First-principles data

According to PET-OMAD-S+D3(BJ) (machine-learned potential), rhombohedral ordered Cd0.2Zn0.8S0.8Te0.2 in R3m has an elastic constant C44 of 19.13 GPa. At the MACE-MPA-0 (machine-learned potential) level, Ga5As4Sb in R3m shows an elastic constant C44 of 25.23 GPa, a Poisson's ratio (Hill average) of 0.283, a Vickers hardness (empirical estimate) of 4.282 GPa, a longitudinal speed of sound in a polycrystal of 4.269 km/s, a transverse speed of sound in a polycrystal of 2.347 km/s and an elastic Debye temperature of 266.9 K. At the MACE-MPA-0 (machine-learned potential) level, RbKSn2O3 in R-3m shows an elastic constant C44 of 6.38 GPa, a highest zone-centre vibration of the computed cell of 579.8 cm⁻¹, a Poisson's ratio (Hill average) of 0.229, a longitudinal speed of sound in a polycrystal of 3.224 km/s, a transverse speed of sound in a polycrystal of 1.912 km/s and an elastic Debye temperature of 219.1 K. At the PET-MAD-S 1.6 (machine-learned potential) level, rhombohedral CaGa2Sb2 in R-3m shows an elastic constant C44 of 27.89 GPa, a Poisson's ratio (Hill average) of 0.268, a longitudinal speed of sound in a polycrystal of 3.994 km/s, a transverse speed of sound in a polycrystal of 2.249 km/s and an elastic Debye temperature of 245.3 K. According to SevenNet-0 (machine-learned potential), Li2TaNbO6 in R-3 has an elastic constant C44 of 93.68 GPa, a Poisson's ratio (Hill average) of 0.235, a longitudinal speed of sound in a polycrystal of 6.361 km/s, a transverse speed of sound in a polycrystal of 3.744 km/s and an elastic Debye temperature of 555.4 K. According to MACE-MPA-0 (machine-learned potential), rhombohedral ordered Cd0.5Mg0.25Zn0.25SnO3 in R3 has an elastic constant C44 of 28.67 GPa, a highest zone-centre vibration of the computed cell of 599.4 cm⁻¹, a Poisson's ratio (Hill average) of 0.346, a longitudinal speed of sound in a polycrystal of 5.486 km/s, a transverse speed of sound in a polycrystal of 2.663 km/s and an elastic Debye temperature of 383.1 K. At the PET-OMAD-S (machine-learned potential) level, rhombohedral In6N5As in R3 shows an elastic constant C44 of 36.80 GPa, a Poisson's ratio (Hill average) of 0.321 and a Vickers hardness (empirical estimate) of 6.708 GPa. According to PET-MAD-S 1.6 (machine-learned potential), tetragonal WGeSi in P4/nmm has an elastic constant C44 of 153.1 GPa. At the SevenNet-0 (machine-learned potential) level, tetragonal SnSi2Ge3 in I-4m2 shows an elastic constant C44 of 18.44 GPa, a Poisson's ratio (Hill average) of 0.352, a Vickers hardness (empirical estimate) of 2.857 GPa, a longitudinal speed of sound in a polycrystal of 4.282 km/s, a transverse speed of sound in a polycrystal of 2.048 km/s and an elastic Debye temperature of 237.4 K. At the MEAM (force field) level, tetragonal MnFeNi2 in I-4m2 shows an elastic constant C44 of 79.02 GPa. At the PET-MAD-S 1.6 (machine-learned potential) level, rhombohedral ordered Ta0.8Nb0.2C in R-3m shows an elastic constant C44 of 200.2 GPa and a Poisson's ratio (Hill average) of 0.268. At the DFT-PBEsol level, tetragonal HfSnGe2O8 in I-4m2 shows an elastic constant C44 of 82.78 GPa, a highest zone-centre vibration of the computed cell of 895.4 cm⁻¹, a Poisson's ratio (Hill average) of 0.317, a longitudinal speed of sound in a polycrystal of 6.740 km/s, a transverse speed of sound in a polycrystal of 3.489 km/s and an elastic Debye temperature of 514.8 K.